PBE0-D3(BJ)/SMD//B3LYP-D4 gives the aqueous cleavage of the Si-O bond of Si(CH2CH2CF3)(OH)2-OSiH3 (a cluster model of a low-k film or a silane's monolayer) by water (helped by H3PO4) (3 extra explicit H2O, [etchant] = 1 M, associative pathway) (remark: this method missed its lab check) an activation free energy at 25 °C (largest rise from the reactants or any earlier minimum) of 91.3 kJ mol⁻¹ and a lg(k/s⁻¹) per bond from Eyring theory at 25 °C and c(etchant) = 1 mol/L of -3.2. r2SCAN predicts that an O atom (bonded to 3 In and 1 Zn; to 2 In and 1 Zn without the defect; 2.63 Å from the defect) at interstitial H (charge -1; as H on metal; nearest metals Zn at 1.7 Å, Zn at 1.8 Å, Ga at 3.1 Å, Zn at 3.1 Å and Ga at 3.2 Å) in amorphous oxide with a metal composition of In:Ga:Zn = 3:2:1 (remark: such values missed their lab check; a learned potential made the glass; usually not the lowest form at this charge) has an electric quadrupole coupling constant C_Q of the O-17 nucleus of 2.00 MHz and an EFG asymmetry parameter η of 0.85. HSE06 predicts that the complex formed by a Mg atom occupying a Ga lattice site and a Fe atom occupying a Ga lattice site in α-gallium(III) nitride (charge 0, spin 2, about Cs symmetry, nucleus: N with 1 Fe at 1.93 Å and 3 Ga at 1.96 to 1.98 Å, 1.93 Å from the atom with the most spin) (remark: the sign means little, as η is near 1) has a ¹⁴N NQCC of -0.70 MHz and an EFG asymmetry parameter η of 0.90. HSE06 on r2SCAN geometries gives an H atom (neighbours Ga at 1.59 Å (which has 3 O), Ga at 1.93 Å (5 O); nearest O at 2.46 and 2.58 Å) at an O vacancy holding one H (charge -1; as H on metal; the missing O was bonded to 1 In and 3 Ga; nearest metals Ga at 1.8 Å, Ga at 2.0 Å, In at 2.5 Å, Ga at 2.5 Å and Ga at 3.1 Å) in amorphous oxide with a metal composition of In:Ga:Zn = 1:4:1 (remark: such values missed their lab check, which had only other elements; a learned potential made the glass; metals trap two of the electrons, and in HSE06 such forms are almost never as stable as charge +1) a nuclear quadrupole coupling constant C_Q of ²H of 0.088 MHz and an EFG asymmetry parameter η of 0.12. harmonic transition-state theory on rev-vdW-DF2 gives the reaction SiCl* + H* → HCl* + Si* on Ni/Si-terminated NiSi(010) (axes b < a < c) (remark: this method missed its lab check on barriers; only an estimate, as no saddle converged) a log10 of the forward rate coefficient in s⁻¹ per surface site at 200 °C, for unit coverages of the reactants of -2.2, a log10 of the forward rate coefficient in s⁻¹ per surface site at 300 °C, for unit coverages of the reactants of 0.8, a log10 of the forward rate coefficient in s⁻¹ per surface site at 400 °C, for unit coverages of the reactants of 2.8 and a log10 of the backward rate constant in site⁻¹ s⁻¹ at 300 °C and unit coverages of 13.1. TASK on r2SCAN+rVV10 geometries predicts that tantalum-doped 2H-MoTe2 (P63/mmc) at a doping level of 2.6×10²⁰ atoms/cm³ (2% Mo-site substitution) (layered bulk, periodic dopants (q = 0), undoped r2SCAN+rVV10 cell, w/o SOC) (remark: not checked against measurements) has a zone-folding-corrected Fermi velocity ratio vF(doped)/vF(undoped band) of 0.93, a spectral weight retained by the unfolded band at EF of 71 %, a tantalum admixture in the band at the Fermi energy of 4.4 % and a projected weight of the undoped band on the atom to be replaced, at the Fermi surface of 1.4 %. RPBE on r2SCAN geometries predicts that Zn migration by the vacancy mechanism in HfB2 in P6/mmm (on Hf's site, paired with a vacancy of Hf) (remark: not checked against measurements; may not be converged with the cell's size) has a binding energy of the solute–vacancy pair (positive values mean binding) of -0.18 eV. RPBE on rescaled r2SCAN geometries gives the V_N–Cl complex in TiAlN2 in I4_1/amd, #141 (Cl adjacent to 3 Al, 3 Ti, 2 N (vacancy creation included, Cl2(g) reservoir, removed N to the pure element)) (remark: not checked against measurements) a solution energy without ZPE correction of 4.69 eV and a heat of solution with the ZPE correction calculated in r2SCAN of 4.74 eV. ωB97M-V/C-PCM//B3LYP-D4 predicts that the breaking of the Ta-O bond in a cluster model of Ta2O5, TaO(OH)2-OTaO(OH)2, on reaction with HF in the aqueous phase (6 added explicit waters, c(etchant) = 1 mol/L, via initial addition of the new group to the metal) (remark: this method missed its lab check; the change with temperature is unreliable; the metal has fewer neighbors than in many solids, so may react far more easily than its film; the metal may hold too few waters; ωB97M-V's barriers on metals are below measured ones; forms with a further bridge, which can be much lower, were left out) has a lg(k/s⁻¹) per bond from Eyring theory at 80 °C and c(etchant) = 1 mol/L of 1.6. rev-vdW-DF2 gives SiHCl3 adsorbed on Ni-terminated δ-Ni2Si(100) (axes b < a < c) precovered with 22.9 Ni per nm² (1.05 nm² surface supercell) (remark: an adsorbed state may be short-lived; it may split as it lands) a shortest Cl-Ni distance (adsorbate Cl, surface Ni) of 2.31 Å, a maximum Cl-Si bond length within the adsorbate of 2.09 Å and an internal Si-H bond length of the adsorbate of 1.48 Å. r2SCAN gives interstitial O near the interface of amorphous HfO2 on amorphous InGaZnO4 (6.9 Å into the amorphous InGaZnO4 from interface 2, bonded to 1 In + 1 O + 1 Zn at charge 0, bonded to 1 Ga + 3 Zn at charge -2, Fermi level at the VBM of amorphous InGaZnO4, against O2 molecules) (remark: one site in one model; not checked against measurements) a defect formation energy in charge state 0 of 0.86 eV. r2SCAN+rVV10 predicts that the band of the O-H stretch of weakly hydrogen-bonded OH bonded to Si (the lower in wavenumber of 2 such; one mode per cell) at the reacting site before the step O-SiMe3* + HfCl4 → O-HfCl3* + SiMe3Cl (earlier: SiMe3(NMe2) binds at O-H and loses NMe2 as HNMe2) on α-cristobalite SiO2(101) slab bearing 4.9 single silanols (≡Si-OH) per square nanometer of surface (1.6 nm² supercell) has a mean bond length ⟨r⟩ of the stretching bonds of 0.968 Å, a bond-parallel Cartesian force constant k∥ between the two bonded atoms of 47.1 eV/Å² and a H···O hydrogen-bond length of 2.34 Å.